Computed values

Crystal & Space group & Method & Remark & Result \\
\hline
InScY & P4/nmm & DFT (PBEsol) & - & density of electronic states g(E) within roughly 0.2 eV on either side of the Fermi level 1.494 states/eV per atom; G$_{VRH}$ 23.46 GPa; aggregate Young's modulus Y (VRH) 62.47 GPa; single-crystal elastic constant C11 74.82 GPa; single-crystal elastic constant C12 64.39 GPa; single-crystal elastic constant C13 40.02 GPa \\
BaK$_2$S$_2$Se$_2$Sn & C2 & r2SCAN meta-GGA & without LO-TO splitting & highest phonon wavenumber at q = 0 (without LO–TO splitting) 346 cm⁻¹ \\